| Compound | System | Theory | Remark | Result |
|---|---|---|---|---|
| RuCp adsorbed on Ru(0001) precovered with 3.9 N per nm² | surface cell area 1.02 nm² | RPBE//rev-vdW-DF2 | the same calculation in rev-vdW-DF2 missed its lab check on clean surfaces; the search may have missed a lower arrangement of the layer | formation energy (against Ru(s), CH4(g) and H2(g)) 6.16 eV; change in adsorption energy from the clean surface (positive if weaker) 0.00 eV |
| Al(CH3)2ClI on the mixed aluminum/scandium-terminated Al3Sc (111) surface | - | rev-vdW-DF2 | this method missed its lab check; some starts fell apart, so it may be short-lived | formation energy (against Al(s), CH4(g), HCl(g), HI(g) and H2(g)) -2.81 eV |
| Mo(HBr)(NH)Br3 adsorbed on Mo/N-terminated β-Mo2N(001) | - | rev-vdW-DF2 | this method missed its lab check | formation energy (against Mo(s), HBr(g), NH3(g) and H2(g)) -6.18 eV |
| Cl interstitial in amorphous InGaZnO4 | at a site where it rests at charge -1 as a chloride ion, with Cl bonded to Ga at 2.59 Å, Zn at 2.60 Å, In at 2.65 Å, In at 2.86 Å, Fermi level at the conduction band minimum, against ½Cl2 | DD-PBE0 | a learned potential made the glass; not checked against measurements; one site in one model | formation energy (charge -1) 0.01 eV |
| SiH3_ad on the NiSi(111) facet terminated by both Ni and Si and already bearing CH3 at a surface density of 5.2 nm⁻² | surface cell area 1.16 nm² | optB88-vdW//rev-vdW-DF2 | the same calculation in rev-vdW-DF2 missed its lab check on clean surfaces | formation energy (against SiH4(g) and H2(g)) -0.30 eV; change in adsorption energy from the clean surface (positive if weaker) 0.59 eV |
| atomic Ru adsorbed on Ru/Si-terminated CsCl-type RuSi(110) | - | RPBE//rev-vdW-DF2 | the same calculation in rev-vdW-DF2 missed its lab check | formation energy (against Ru(s)) 1.63 eV |
| Rh adatom on O-precovered Rh(211) (7.5 O/nm²) | surface cell area 1.07 nm² | RPBE//rev-vdW-DF2 | the same calculation in rev-vdW-DF2 missed its lab check on clean surfaces | formation energy (against Rh(s)) 0.47 eV; change in adsorption energy from the clean surface (positive if weaker) 0.14 eV |
| NCCN adsorbed on Ir(211) | - | r2SCAN+rVV10//rev-vdW-DF2 | the same calculation in rev-vdW-DF2 missed its lab check | formation energy (against NH3(g), CH4(g) and H2(g)) 5.07 eV |
| N on O's site in amorphous In-Ga-Zn oxide (In:Ga:Zn = 1:1:2) | at an O site originally bonded to Ga at 1.90 Å, Zn at 2.08 Å, In at 2.09 Å, Zn at 2.25 Å, Fermi level at the conduction band minimum, against ½N2 and ½O2 | DD-PBE0 | a learned potential made the glass; not checked against measurements, and a related check on crystals missed; a single hole may be bound too weakly; one site in one model | formation energy (charge 0) 4.70 eV |
| F on O's site in amorphous In-Ga oxide (In:Ga = 2:1) | at an O site originally bonded to Ga at 1.84 Å, In at 2.11 Å, In at 2.20 Å, Fermi level at the conduction band minimum, against ½F2 and ½O2 | HSE06 (relaxed in HSE06) | a learned potential made the glass; not checked against measurements; one site in one model | formation energy (charge +1) -0.96 eV; formation energy (charge -1) 0.96 eV |
| self-trapped holes (a peroxide at charge +2) in amorphous Ga-Zn oxide (Ga:Zn = 2:1) | on atoms within a few Å of an O site at the top of the valence band, originally bonded to Ga at 1.85 Å, Zn at 1.91 Å, Zn at 1.94 Å, Fermi level at the conduction band minimum, against the perfect film | HISS | a learned potential made the glass; not checked against measurements, and a related check on crystals missed; one site in one model | formation energy (charge +2) 6.48 eV |
| Al(N(CH3)2)2(ads) on RhAl(110) terminated by a mixed Al/Rh layer | - | optB88-vdW//rev-vdW-DF2 | the same calculation in rev-vdW-DF2 missed its lab check | formation energy (against Al(s), CH4(g), NH3(g) and H2(g)) 0.57 eV |
| COOH adsorbed on Co(0001) | - | RPBE//rev-vdW-DF2 | the same calculation in rev-vdW-DF2 missed its lab check | formation energy (against H2O(g), CH4(g) and H2(g)) 2.38 eV |
| chlorine substituting for oxygen in amorphous indium zinc oxide with In:Zn = 1:3 | site: O, original neighbors: In 2.08 Å, In 2.11 Å, Zn 2.15 Å, In 2.35 Å, Fermi level: CBM, reference states: ½Cl2 and ½O2 | HSE06 (relaxed in HSE06) | a learned potential made the glass; not checked against measurements; one site in one model; in a larger cell the conduction band may take its electrons | formation energy (charge -1) 4.43 eV |
| adsorbed Ta(HI)N on ε-TaN(10-11) (N termination) | - | RPBE//rev-vdW-DF2 | the same calculation in rev-vdW-DF2 missed its lab check | formation energy (against Ta(s), HI(g), NH3(g) and H2(g)) -0.30 eV |
| MoH2 on Mo(111) | - | optB88-vdW//rev-vdW-DF2 | the same calculation in rev-vdW-DF2 missed its lab check | formation energy (against Mo(s) and H2(g)) -1.08 eV |